Computed values

| Compound | Space group | Case | Theory | Remark | Result |
|---|---|---|---|---|---|
| Ag2 Cu3 In1 | P3m1 | neutral Cu vacancy (VCu) (site 3 of 6), 48-atom supercell, referenced to the pure elements | PET-MAD-S 1.6 (machine-learned potential) | - | formation enthalpy 0.8 eV |
| Fe1 O8 Rb1 S2 | P-3 | neutral O vacancy (VO) (4-fold site), supercell of 36 atoms | PBEsol | not the ground state | total magnetic moment per cell 15 μB; highest spin magnetic moment among all atomic sites 3.920 μB |